{"compound": "Ca2Y2Bi3", "space_group": "R-3m, no. 166", "method": "r²SCAN+rVV10", "volume [A^3/atom]": 35.7}
{"compound": "RbSbO3", "space_group": "Pn-3, no. 201", "method": "r²SCAN+rVV10", "volume [A^3/atom]": 15.3}